Simulation summary

Within DFT-r2SCAN, AcCo2Si2 (P4/nmm) is found to have a formation energy from the elements of -0.44 eV/atom.